[PBEsol] orthorhombic MnFeGe in Pnma, (001) face, 11.2 Å thick film: magnetic moment per atom = 1.71 Bohr magnetons per atom
[PBEsol+SOC] MoInO4 in P21/c, (001) surface, 3.6 Å film: magnetic moment per atom = 0.17 Bohr magnetons per atom